DFT results

single W adatom at an A step (with a square microfacet) of Pt(111); PBEsol (remark: the adatom is metastable, as it's lower once it enters or rearranges the surface); distance to the nearest Pt atom (at the step's foot): 2.44 Å; Bader charge (at the step's foot): 1.17 e; magnitude of its Hirshfeld spin moment (at the step's foot): 0.00 μB